Calculated properties

Within r²SCAN+U, K2InVF6 [P-1] is found to have an electron band mass of 19.00 m0.
Within r2SCAN, NiRhIr [C2/m] is found to have a theoretical energy gap of 0.00 eV.
Within r2SCAN, the 237Np Mössbauer spectrum of Fr2Np3O8(TeO3)2 [P-1] is found to have a mean isomer shift δ with respect to NpAl$_{2}$ of -50 mm/s.
Pd2Au2Zn [C2/m] was studied in HSE06, where its theoretical energy gap equals 0.00 eV.